crystal; system; theory; result
Ta(NH₂)₃Cl₂ + NH₃ → Ta(NH₂)₄Cl + HCl protolysis transition state in the gas phase; via the spin-singlet route; ωB97X-D3(BJ); "H-Cl distance (forming bond) 1.41 Å; H-Cl Mayer bond order (forming bond) 0.71"
the transition state of the gas-phase protolysis Ti(CH3)Cl3 + H2O2 → Ti(CH3)(OOH)Cl2 + HCl; singlet path; ωB97X-D3(BJ); "H-Cl distance (forming bond) 1.44 Å; H-Cl Mayer bond order (forming bond) 0.65"
BCl₂I + HI → BClI₂ + HCl protolysis transition state in the gas phase; via the spin-singlet route; ωB97X-D3(BJ); "H-Cl distance (forming bond) 1.58 Å; H-Cl Mayer bond order (forming bond) 0.42"
the reactant complex of the gas-phase protolysis Al(CH3)2Cl + PH3 → Al(CH3)2(PH2) + HCl; singlet; ωB97X-D3(BJ); "H-Cl distance (bond that the reaction forms) 3.59 Å; H-Cl Mayer bond order (bond that the reaction forms) 0.00"